| compound | symmetry | system | theory | remark | result |
|---|---|---|---|---|---|
| α-cristobalite SiO2(101) with 4.9 single silanols per nm² | - | O atom (in C6H15HfO3; bonded to H and Hf; accepting an H bond from O) of the adsorbed product of the step O-Hf(OiPr)3* + H2O → O-Hf(OH)(OiPr)2* + iPrOH (earlier: Hf(OiPr)4 monomer binds at O-H and loses OiPr as iPrOH), coverage 0.61 per nm² | r2SCAN ΔSCF on r2SCAN+rVV10 geometries | its lab check passed, but had no case like this; the product may have lower forms | EB(O 1s) (adsorbate-free surface E_vac = 0, calibrated to one experimental line) 537.61 eV; XPS chemical shift of O 1s from the substrate component -0.36 eV; O 1s initial-state shift vs. the substrate line -0.32 eV; O 1s final-state shift vs. the substrate line -0.04 eV |
| CH3C(C)OH_ads on copper (111) | - | - | optB88-vdW//rev-vdW-DF2 | the same calculation in rev-vdW-DF2 missed its lab check | formation energy w.r.t. CH4(g) + H2O(g) + H2(g) 3.83 eV |
| amorphous InGaZnO4 of low density (5.24 g/cm³) | - | In atom (bonded to 5 O; 3.90 Å from the defect) at an O vacancy (charge 0; the missing O was bonded to 1 Ga and 2 Zn; nearest metals Zn at 1.4 Å, Zn at 1.6 Å, Ga at 1.6 Å, Zn at 3.5 Å and Ga at 3.6 Å) | LAK on r2SCAN geometries | such values missed their lab check, which had only other elements; a learned potential made the glass | ¹¹⁵In nuclear quadrupole coupling constant (C_Q) -195 MHz |
| single gas-phase pair of neutral Ar and Ta atoms | - | spin-polarized (unrestricted), lowest state found | scalar-relativistic ωB97M-V | unlike r2SCAN's | net number of unpaired electrons at 2.2 Å 3 |
| CC(C)CHCHCC* → CCHCHC(C)C* + C* on Ru(10-15) | - | - | optB88-vdW//rev-vdW-DF2 | not checked against measurements | reaction energy at infinite separation of the adsorbed species 0.34 eV |
| oxygen vacancy (V_O) close to the interface between amorphous SiO2 and amorphous InGaZnO4 | - | 1.6 Å from interface 1 in a-SiO2, coordinated by 2 Si and 1 Zn | TASK | one site in one model; shallow levels aren't counted | equilibrium charge state for EF = E_VBM of a-InGaZnO4 2 e; stable defect charge for the Fermi level at the bottom of the conduction band of amorphous InGaZnO4 0.00 e |
| AlH3Cl* + TiCl3* -> TiHCl3* + AlH2Cl* on γ-TiAl(110) with Al termination | - | - | harmonic transition-state theory on r2SCAN+rVV10//rev-vdW-DF2 | the same calculation in rev-vdW-DF2 missed its lab check on barriers; a bond is so stretched that an adsorbate may be little more than its pieces; the slab's lower magnetic state isn't used | log10 of the site-normalized backward rate constant in s⁻¹ at unit coverages, 300 °C 10.2 |
| gas-phase reaction SiH(NMe2)3 → Si(NMe2)2 + HNMe2 | - | - | CCSD(T)//PBE0-D3(BJ) | not checked against measurements | enthalpy change of the reaction at 298 K 196.5 kJ mol⁻¹ |
| Ni3Si (trinickel silicide) | Pm-3m, No. 221 | N at a vacancy trap on the Si sublattice, N coordination: 1 Si + 4 Ni | PBEsol on rescaled r2SCAN geometries | not checked against measurements | vacancy trapping energy of interstitial nitrogen neglecting zero-point energy (positive when trapping is favorable) 1.02 eV; energy released when the vacancy captures an interstitial N atom (positive if exothermic, with r²SCAN zero-point correction) 1.05 eV |
| adsorbed layer of H atoms on Mo(321) | - | 1.11 nm² surface supercell | rev-vdW-DF2 | - | mean reaction energy per adsorbate for forming the adlayer from H2(g), at 16.2 nm⁻² -0.65 eV; mean reaction energy per adsorbate for forming the adlayer from H2(g), at 21.6 nm⁻² -0.53 eV; mean reaction energy per adsorbate for forming the adlayer from H2(g), at 23.4 nm⁻² -0.46 eV |
| single O-for-Mo substitution 1.1 Å under the terminating Si plane of tetragonal MoSi2(112) | - | optimized geometry has O off its nominal site | BEEF-vdW on rescaled rev-vdW-DF2 geometries | the same calculation in rev-vdW-DF2 missed its lab check on pure metals; metastable, as the impurity lies over 1 eV lower away from the site | energy to replace one molybdenum atom with oxygen, using gaseous H2O minus H2 as the source and solid molybdenum as the sink 2.94 eV; ΔE_seg (this site minus the equivalent site at 5.0 Å depth) -1.13 eV |
| combined attack by HF(aq) and H3O⁺(aq) on the SiON model cluster Si(NH2)(OH)2-OSiH3 with rupture of the Si–O bond | - | 3 additional explicit water molecules, 1 M preassociated etchant, alternative associative pathway, not the lowest path found | PBE0-D3(BJ)/SMD//B3LYP-D4 | this method missed its lab check | ΔG‡ at 25 °C (maximum rise in G from the reactants or any prior minimum) 57.1 kJ mol⁻¹ |
| SiO2/GaN (polar faces) | - | Ga atom (bonded to 1 H at 1.78 Å and 4 N at 1.98 to 2.02 Å; bonded to the added H; 4.0 Å into the GaN from the interface at the N face (000-1) of GaN) at interstitial H (charge -1; 4.6 Å into the GaN from the interface at the N face (000-1) of GaN) in a stack | HSE06 | one small model of the interface | ground-state intrinsic atomic orbital (IAO) charge on the gallium atom 0.81 e |
| H interstitial in an amorphous In-Ga mixed oxide (In:Ga = 1:2 by moles of metal) | - | 180-atom model no. 4 | HSE06 (relaxed in HSE06) | a learned potential made the glass; not checked against measurements; the RPA puts such levels lower in energy | position of the (+1/-1) defect level below the bottom of the conduction band (energetically most favourable site for each charge, hydride centres only at -1) -0.77 eV; EC − ε(+1/-1) with each charge state at its lowest-energy site -0.48 eV |
| PtLi2 | P6/mmm, No. 191 | geometry optimized at the r²SCAN level | HSE06 + Boltzmann transport with a constant mean free path | the same calculation in r2SCAN missed its lab check; the lattice has imaginary phonons at 295 K in one or more functionals; so anisotropic that a polycrystal's value can lie far from the mean | single-band carrier concentration at 295 K from the absolute value of the mean RH 2.44 ×10²² cm⁻³; μ_Hall/ℓ (T = 295 K, MFP ℓ in nm) 1.92 cm²/Vs |
| amorphous In-Ga-Zn-O (In:Ga:Zn = 1:3:2) | - | Ga atom (neighbours O at 1.84, 1.84 and 1.89 Å; H at 1.97 Å; nearest metal Ga at 2.85 Å; 1.79 Å from the defect) at an O vacancy holding one H (charge 0; as H on metal; the missing O was bonded to 3 Ga; nearest metals Ga at 1.8 Å, Ga at 1.8 Å, Ga at 2.0 Å, Ga at 3.5 Å and Zn at 3.5 Å) | LAK on r2SCAN geometries | not checked against measurements; a learned potential made the glass; it may ionize in a larger cell; the isotropic part lacks core polarization; this form is never the stable one in HSE06 | Fermi contact term of the ⁶⁹Ga nucleus 604 MHz; ⁶⁹Ga principal hyperfine coupling (smallest in magnitude) 569 MHz; principal ⁶⁹Ga hyperfine coupling constant of intermediate magnitude 575 MHz; largest-magnitude ⁶⁹Ga A-tensor principal component 667 MHz |
| the reaction SiH3I* → SiH2I* + H* on Ni-terminated δ-Ni2Si(100) (axes b < a < c) | - | - | rev-vdW-DF2 | it probably has a faster way to split | TS Si···H distance (bond cleavage) 2.00 Å; rigid-slab imaginary frequency at the first-order saddle point, given as a positive number 351 cm⁻¹; net Bader charge on the adsorbate in the activated complex 0.03 e; ΔZPE‡ (forward) -0.03 eV |
| hydrogenated amorphous silicon carbonitride (SiCN:H) with 21% H (modelled as Si46N32C26H28) | - | one H2O molecule, at one cell's bottleneck, in a ring of 4 Si, 3 C and 1 N atoms, centred 1.4 Å from the nearest atom of the undisturbed glass, closest contact H to C 1.51 Å | rev-vdW-DF2 on r2SCAN+rVV10 geometries | not checked against measurements; the glass is a bond-switching model; for the intact gas, which may also react with the glass; a lower path may be missing | overall permeation barrier along the optimal minimum-energy path (MEP) through the glass, referenced to the isolated gas species 5.17 eV; migration barrier from the lowest-energy site to the highest saddle point on the most favorable path through the glass 5.67 eV |
| Al3Ni2 | P-3m1, No. 164 | Al_Ni center | r2SCAN + dilute-defect thermodynamics | not checked against measurements | E_f^eff (300 °C, stoichiometric) 0.56 eV; Arrhenius formation energy at 300 °C in Al-rich material (0.2 at.% excess Al) 0.00 eV; Arrhenius formation energy at 300 °C in Ni-rich material (0.2 at.% excess Ni) 1.51 eV |
| P21/c ZrO2 with 18.8% of the cations replaced by Y, charge-balanced by O vacancies at 4.69% site concentration | - | fully relaxed, single Zr26Y6O61 SQS | LDA | not checked against measurements | calculated band gap (counting any defect levels) 3.55 eV |
| gas-phase dissociative electron attachment e⁻ + SiH2(NsBu2) → SiH2 + NsBu2⁻ | - | - | PBE0-D3(BJ)//ωB97X-D3(BJ) | not checked against measurements | 0 K thermochemical limit for the reaction 2.26 eV |
| single gas-phase pair of neutral Cr and Ru atoms | - | energetically most favorable electronic state identified | scalar-relativistic r2SCAN | - | excitation energy from the lowest to the next electron configuration found at 1.2 Å 0.19 eV; excitation energy from the lowest to the next electron configuration found at 1.3 Å 0.45 eV; excitation energy from the lowest to the next electron configuration found at 1.4 Å 0.77 eV; excitation energy from the lowest to the next electron configuration found at 1.5 Å 0.87 eV; excitation energy from the lowest to the next electron configuration found at 1.6 Å 0.92 eV; excitation energy from the lowest to the next electron configuration found at 1.8 Å 0.41 eV |
| polar orthorhombic hafnium(IV) oxide | Pca21, No. 29 | Y_Hf center, M_tot = 1 μ_B at q = 0, M_tot = 0 μ_B at q = -1 | HISS + one-dimensional multiphonon theory with HSE06 coupling | the same atoms are lower as another defect; the carrier changes its orbital on the way; from an extrapolated curve; near or past the s-wave limit, so it only shows fast capture; such values missed their lab check badly, and real capture can be far faster | hole capture cross-section σp at 300 K via direct multiphonon emission, defect charge q = -1 before capture 3.2e-13 cm² |
| IrF6 + N2H4 → Ir(NH2NH)F5 + HF (gas-phase protonolysis) | - | - | ωB97X-D3(BJ) | - | new H–F bond length in the second product 0.93 Å; Mayer bond order (MBO) of the newly formed H–F bond in the second product 0.97 |
| single gas-phase pair of neutral Be and Re atoms | - | lowest electronic state found, relative to the separated-atom limit | scalar-relativistic LDA | not checked against measurements; lacks spin-orbit coupling, which matters here | interaction potential at an internuclear distance of 1.3 Å 7.607 eV; interaction potential at an internuclear distance of 1.4 Å 4.250 eV; interaction potential at an internuclear distance of 1.5 Å 1.927 eV; interaction potential at an internuclear distance of 1.6 Å 0.368 eV; interaction potential at an internuclear distance of 1.8 Å -1.138 eV; interaction potential at an internuclear distance of 2 Å -1.370 eV |
| gas-phase dissociation Mg(NMe2)2⁺ → Mg(NMe2)⁺ + NMe2 | - | - | ωB97M-V//ωB97X-D3(BJ) | not checked against measurements; a ground state's spin is unsure | energy change on dissociation at 0 K 2.54 eV |
| amorphous oxide of In and Zn in the atomic ratio 1:3 | - | Zn atom (bonded to 3 O and 1 H; to 3 O without the defect; 1.65 Å from the defect) at interstitial H (charge -1; as H on metal; nearest metals Zn at 1.6 Å, Zn at 1.7 Å, In at 2.7 Å, Zn at 2.7 Å and In at 2.8 Å) | LAK on r2SCAN geometries | such values missed their lab check; a learned potential made the glass; usually not the lowest form at this charge | ⁶⁷Zn C_Q 19.1 MHz |
| ZrB2 (zirconium boride) | P6/mmm, No. 191 | AlB2-type, (0001)[1-100] shear, other stress components relaxed | r²SCAN | - | minimum eigenvalue of the acoustic tensor at 14% shear strain 124.6 GPa; minimum eigenvalue of the acoustic tensor at 21% shear strain 61.3 GPa |
| the gas-phase dissociative ionization e⁻ + Al(hfac) → Al + hfac⁺ (rearranged) + 2 e⁻ | - | hfac: hexafluoroacetylacetonato | B2GP-PLYP-D3(BJ)//ωB97X-D3(BJ) | not checked against measurements | 0 K thermochemical limit for the reaction 15.39 eV |
| B2 IrSc | - | geometry optimized at the r²SCAN level | r2SCAN + Boltzmann transport with a constant mean free path | not checked against measurements | three-axis-averaged transverse orbital Δρ/ρ(0) at Bℓ = 100 T nm (ℓ the mean free path) 4.8 %; three-axis-averaged transverse orbital Δρ/ρ(0) at Bℓ = 1000 T nm (ℓ the mean free path) 110 %; orbital contribution to the longitudinal magnetoresistance at Bλ = 100 T nm, averaged over x, y and z 0.39 %; orbital contribution to the longitudinal magnetoresistance at Bλ = 1000 T nm, averaged over x, y and z 2.6 % |
| amorphous In-Ga-Zn-O (In:Ga:Zn = 4:1:1) | - | In atom (bonded to 6 O; 3.77 Å from the defect) at an O vacancy holding one H (charge -1; as H on metal; the missing O was bonded to 2 In, 1 Ga and 1 Zn; nearest metals Zn at 1.8 Å, In at 1.8 Å, Zn at 2.5 Å, In at 2.7 Å and In at 3.5 Å) | HSE06 on r2SCAN geometries | such values missed their lab check, which had only other elements; a learned potential made the glass; it may ionize in a larger cell; metals trap two of the electrons, and in HSE06 such forms are almost never as stable as charge +1 | ¹¹⁵In nuclear quadrupole coupling constant (C_Q) -175 MHz |
| amorphous Al2O3 layer between (001)-oriented TiN electrodes | - | Al atom (bonded to 4 O at 1.74 to 1.78 Å; 4.9 Å into the amorphous Al2O3 from the electrode's outer plane) in a stack | r2SCAN ΔSCF | atoms' shifts narrowly missed their lab check; one small model of the interface; the stack has a lower, rebuilt form; the oxide's binding energies are probably too high | binding energy of the aluminum 2p core level from the Fermi energy, calibrated using one experimental line 75.70 eV |